{"formula": "orthorhombic Co2 Fe9 Mo3", "sg": "Amm2", "xc": "DFT-r2SCAN", "remark": "doubtful", "density [g/cm3]": 8.666, "avg. NN distance rNN [Å]": 2.510, "lattice constant a [Å]": 4.137, "b-axis lattice constant [Å]": 4.137, "c [Å]": 20.34, "average nearest-neighbor distance around Fe (CN = 8) [Å]": 2.524}
{"formula": "monoclinic As4 In2 Sr3", "sg": "C2/m", "xc": "DFT-HSE06", "V/N [Å3/atom]": 30.5}
{"formula": "tetragonal Al4 Cu1 Rh5", "sg": "P4/mmm", "xc": "SevenNet-l3i5 (machine-learned potential)", "bulk modulus [GPa]": 199}
{"formula": "tetragonal Al3 Ca2 Ga4 Zn1", "sg": "P-4m2", "case": "Ag_Zn defect, 1 of 4 replaced", "xc": "DFT-HSE06", "near-Fermi-level density of states (DOS, window half-width ≈ 0.4 eV) [states/eV per atom]": 0.185}
{"formula": "trigonal Ca3 Ni2 Sb4 Zn2", "sg": "P-3m1", "case": "Hg_Zn defect, 1 of 6 replaced", "xc": "DFT (LDA)", "near-Fermi-level density of states (DOS, window half-width ≈ 0.4 eV) [states/eV per atom]": 0.553}
{"formula": "cubic Au1 Zn2 Zr1", "sg": "F-43m", "xc": "DFT-r2SCAN", "lattice constant a [Å]": 6.470}
{"formula": "triclinic Cd1 Se2 Sn1", "sg": "P-1", "case": "neutral V_Cd defect (site 1 of 2), relative to the pure elements, supercell of 24 atoms", "xc": "DFT-r2SCAN", "defect formation enthalpy ΔHf [eV]": 1.01}
{"formula": "hexagonal Bi2 Ga1 Zr6", "sg": "P-62m", "case": "(10-10) surface, 13.3 Å thick layer", "xc": "DFT-r2SCAN", "calculated band gap [eV]": 0.00}
{"formula": "hexagonal Co1 Ta1", "sg": "P6_3/mmc", "case": "(10-10) surface, 8.6 Å thick layer", "xc": "DFT-PBEsol", "near-Fermi-level density of states (DOS, window half-width ≈ 0.2 eV) [states/eV per atom]": 1.225}
{"formula": "cubic Cu1 Ni2 Sb1", "sg": "Fm-3m", "case": "neutral V_Ni defect, relative to the pure elements, supercell of 32 atoms", "xc": "MACE-MPA-0 (machine-learned potential)", "defect formation enthalpy ΔHf [eV]": -0.05}
{"formula": "orthorhombic Co1 Ru1 Si2 Ti2", "sg": "Pmn2_1", "case": "(100) surface, 3.8 Å thick layer", "xc": "DFT-PBEsol", "near-Fermi-level density of states (DOS, window half-width ≈ 0.2 eV) [states/eV per atom]": 0.825}
{"formula": "orthorhombic Ge2 Ir2 Th1", "sg": "Cmme", "xc": "DFT-r2SCAN", "near-Fermi-level density of states (DOS, window half-width ≈ 0.4 eV) [states/eV per atom]": 0.466}
{"formula": "monoclinic In4 Ni3 Pd1 Sr4", "sg": "Pm", "xc": "DFT-r2SCAN", "ΔHf [eV per atom]": -0.38}
{"formula": "fluorite PuO2", "case": "neutral V_O defect, O-rich limit, 24-atom supercell", "xc": "MACE-MPA-0 (machine-learned potential)", "defect formation enthalpy ΔHf [eV]": 3.80}
{"formula": "tetragonal Ag1 Hf1 Nb1", "sg": "P4/nmm", "case": "(100) surface, 6.8 Å thick layer", "xc": "HSEsol", "vacuum work function [eV]": 3.71}
{"formula": "orthorhombic Sc3 Te4", "sg": "Pbam", "case": "Br_Te defect (4-fold site), 1 of 16 replaced", "xc": "BLYP", "near-Fermi-level density of states (DOS, window half-width ≈ 0.4 eV) [states/eV per atom]": 0.530}
{"formula": "orthorhombic Mg5 Pt1 Y1", "sg": "Cmcm", "xc": "DFT-PBEsol", "near-Fermi-level density of states (DOS, window half-width ≈ 0.4 eV) [states/eV per atom]": 0.485}
{"formula": "SrPdZnSn2", "sg": "P4/nmm", "case": "(100) surface, 9.1 Å film", "xc": "DFT-PBEsol", "remark": "doubtful", "near-Fermi-level density of states (DOS, window half-width ≈ 0.2 eV) [states/eV per atom]": 0.558}
{"formula": "monoclinic F4 Hg1 Na2", "sg": "C2/m", "case": "(001) surface, 5.1 Å thick layer", "xc": "DFT-HSE06", "specific surface energy [J/m²]": 0.24}
{"formula": "MnCoRh2Al4", "sg": "I4mm", "xc": "DFT-PBEsol", "V/N [Å3/atom]": 12.5}
{"formula": "orthorhombic As1 Ir1 Te1", "sg": "Pca2_1", "xc": "MACE-MPA-0+D3(BJ) (machine-learned potential)", "V/N [Å3/atom]": 19.7}
{"formula": "tetragonal C5 Hf4 V1", "sg": "I4/mmm", "case": "neutral vanadium-on-hafnium antisite defect (site 1 of 2), 50 atoms per supercell", "xc": "DFT-r2SCAN", "near-Fermi-level density of states (DOS, window half-width ≈ 0.4 eV) [states/eV per atom]": 0.231}
{"formula": "orthorhombic Cd2 Hg1 S1 Se2", "sg": "Cmc2_1", "xc": "r2SCAN+SOC", "remark": "doubtful: it includes the strain energy of another functional's geometry", "ΔHf [eV per atom]": -0.60}
{"formula": "triclinic Al1 As4 Ga6 Sb3", "sg": "P1", "case": "neutral As_Sb defect (site 3 of 3), relative to the pure elements, supercell of 28 atoms", "xc": "DFT-PBEsol", "defect formation enthalpy ΔHf [eV]": -0.37}